According to PBEsol, Si$_{7}$C (#38) (remark: without LO-TO splitting) has a highest zone-center phonon of 626 cm-1.
According to optPBE-vdW, TeSe$_{2}$ (#5) (+1.6% uniaxial strain parallel to [010]) (remark: doubtful: it relaxed to a cell whose proportions differ from the given one's by over 8%; without LO-TO splitting) has a highest zone-center phonon of 173 cm-1.
At the rVV10 level, BaOBr (#12) (remark: without LO-TO splitting) shows a highest zone-center phonon of 726 cm-1.
At the r2SCAN level, SrGaN (#129) (-3% uniaxial strain parallel to [100]) (remark: without LO-TO splitting) shows a highest zone-center phonon of 698 cm-1.